DFT results

LiBa$_{2}$NS (P4/mmm); WC; energy of formation -1.10 eV/atom